Simulation summary

PBEsol (partly with r²SCAN force constants) + T-matrix and Boltzmann transport run on wurtzite zinc monoxide, chromium replacing zinc, charge +1, 3 unpaired electrons, no free-carrier scattering, 1e20 defects/cm³ (remark: the same calculation in r2SCAN missed its lab check on dopants that give free carriers; the defect's scattering is probably a little low; leaves out scattering by the defect's spin or reorientation; the force constants are rough; sensitive to a small gap between the defect's levels) finished: κ_lat perpendicular to c at room temperature = 27.3 W/(m·K), lattice contribution to the thermal conductivity in the c direction at room temperature = 31.7 W/(m·K)